DFT results

crystal & system & method & remark & lowest principal value of the elastic dipole (positive if it expands the crystal) (charge +1, Fermi level at the valence band top) [eV] & middle principal value of the elastic dipole (positive if it expands the crystal) (charge +1, Fermi level at the valence band top) [eV] & highest principal value of the elastic dipole (positive if it expands the crystal) (charge +1, Fermi level at the valence band top) [eV] \\
\hline
zinc-blende SiC & nearest-neighbor B_C–O_C pair, in its lowest form at each charge & HSE & not checked against measurements & 3.1 & 3.9 & 9.1 \\